Calculated properties

| Compound | Functional | Remark | Thermochemical threshold energy at 0 K [eV] |
|---|---|---|---|
| the gas-phase dissociative electron attachment e⁻ + IrMeCl3 → IrMeCl2 + Cl⁻ | r²SCAN-D4//ωB97X-D3(BJ) | not checked against measurements | -1.01 |